{"formula": "a-InZnO (In:Zn = 1:5)", "case": "Zn atom (neighbours O at 1.94, 2.02, 2.03 and 2.15 Å; nearest metal Zn at 2.84 Å; 2.38 Å from the defect) at interstitial H (charge +1; as a hydroxyl; nearest metals Zn at 2.2 Å, Zn at 2.4 Å, Zn at 2.6 Å, Zn at 2.7 Å and In at 2.8 Å)", "xc": "r2SCAN", "remark": "not checked against measurements; a learned potential made the glass; without the cell's charged background, about 0.2 eV higher per unit of positive charge; with the core hole its sign may differ", "ΔE_B(Zn 1s, initial state) with respect to the pristine-film Zn average [eV]": 0.36, "initial-state zinc 1s core-electron binding energy minus that of the same atom without the defect [eV]": 0.21}